First-principles data

one-shot HSE06 on r²SCAN+rVV10 orbitals and geometries predicts that a free-standing (100) film of 6 cation layers cut from polar orthorhombic (Pca21) Hf0.5Zr0.5O2 (polar axis c, Hf and Zr in alternate planes, 1×2 cell, bare, doped with 1 N for O and 1 F for O per 51 Å² cell, dopants in the outermost cation layer at the face with the lower vacuum level before doping) (remark: not checked against measurements; the doped film is only metastable) has a solution energy (taking up HF and NH3 and giving off H2O) of 0.990 eV per N. PBEsol on r²SCAN+rVV10 geometries gives a free-standing ZrO2 slab (parent phase: monoclinic P21/c, orientation: (-111), cation layers: 6) (bare, doped with 1 N for O and 1 F for O per 44 Å² cell, dopants in the second cation layer) (remark: not checked against measurements) a solution energy (taking up HF and NH3 and giving off H2O) of 1.433 eV per N and a change on doping in the vacuum-level step (face near the dopants minus far face) of 0.07 eV. r²SCAN+rVV10 gives a freestanding (001)-oriented antipolar Pbca HfO2 thin film with a thickness of 6 cation layers (indexed on a 10.0 × 5.2 × 5.0 Å cell, bare, doped with 2 N for O and 1 O vacancy per 52 Å² cell, dopants in the outermost cation layer) (remark: not checked against measurements) a solution energy (taking up NH3 and giving off H2O) of 2.164 eV per N and a change on doping in the vacuum-level step (face near the dopants minus far face) of -1.05 eV. PBEsol on r²SCAN+rVV10 geometries predicts that an isolated slab of 7 cation layers cleaved from bulk α-Al2O3 (corundum, R-3c) along the (0001) plane (indexed on a 4.8 × 4.8 × 13.0 Å cell, 2×2 cell, bare, doped with 2 N for O and 1 O vacancy per 78 Å² cell, dopants in the middle layers) (remark: not checked against measurements) has a solution energy (taking up NH3 and giving off H2O) of 4.379 eV per N and a magnitude of the change on doping in the vacuum-level step of 0.01 eV. PBEsol on r²SCAN+rVV10 geometries predicts that an unsupported ultrathin film of rutile-phase TiO2 (P42/mnm) consisting of 6 cation planes parallel to (110) (2×1 cell, bare, doped with 1 N for O and 1 F for O per 38 Å² cell, dopants in the second cation layer) (remark: not checked against measurements) has a solution energy (taking up HF and NH3 and giving off H2O) of 1.509 eV per N and a change on doping in the vacuum-level step (face near the dopants minus far face) of 0.00 eV.